First-principles data

Q: What does r²SCAN give for Li2NpF8 (I4/mmm)?
A: The magnetic moment per atom is 0.09 Bohr magnetons per atom.

Task: estimate the r²SCAN+rVV10 result for RbSb (#14).
Answer: ∂E_g/∂p 54.9 meV/GPa, calculated V(dE_g/dV) -0.89 eV, calculated a_V (lowest direct gap) -1.08 eV and bulk modulus (K) 16.3 GPa